First-principles data

Formula & Space group & System & Functional & Remark & Energy of substitution [eV] \\
\hline
cinnabar-type HgSe & - & carbon on the selenium site, 1 in every 12 substituted & r2SCAN+D3(BJ) & - & 5.6 \\
Hf$_{5}$Zr$_{2}$C$_{3}$N$_{4}$ & Cm & sulfur on the nitrogen site (site 3 of 4), 1 in every 12 substituted & DFT (PBEsol) & - & 1.9 \\
Pb$_{7}$STe$_{6}$ & P$\bar{1}$ & indium on the lead site (site 4 of 4), 1 in every 14 substituted & DFT (PBEsol) & - & 0.5 \\
tetragonal YC2 & I4/mmm & Cl substituting for C, 1 in 16 & DFT (PBEsol) & - & 1.2 \\
Hf2S2SeTe & P1 & P substituting for S (site 2 of 4), 1 in 8 & rVV10 & doubtful: it relaxed to a cell whose proportions differ from the given one's by over 8% & 2.2 \\
Ti$_{3}$Mo$_{13}$ & Amm2 & vanadium on the molybdenum site (site 6 of 7), 1 in every 26 substituted & r2SCAN+D3(BJ)-ATM & - & 0.0 \\
CaMgY$_{2}$ & P4mm & cadmium on the calcium site, 1 in every 8 substituted & PET-OMAD-S (machine-learned potential) & - & -0.3 \\
Cu₂CdGeSSe₃ & P1 & Na_Cd, 1 in every 5 substituted & DFT (r2SCAN) & - & -0.5 \\
Hf$_{5}$Si$_{3}$ & P$\bar{3}$1m & lanthanum on the hafnium site (15-fold site), 1 in every 30 substituted & DFT (LDA) & doubtful: it includes the strain energy of another functional's geometry & 1.5 \\
Ti4Si2CN & P-3m1 & Ge substituting for Si, 1 in 8 & DFT (r2SCAN) & - & 0.0 \\
Ca4MgAg5 & P4/mmm & In substituting for Mg, 1 in 4 & DFT (PBEsol) & - & 0.1 \\
AlNbO4 & I41md & Hg substituting for Al, 1 in 6 & SOGGA & doubtful: it includes the strain energy of another functional's geometry & 8.8 \\